HSE12 run on Ca-Pd compound CaPd7 (Fm-3m) finished: calculated band gap Eg = 0.00 eV
r²SCAN run on B2 CuTi (Pm-3m), on the lattice of TiRu finished: calculated band gap Eg = 0.00 eV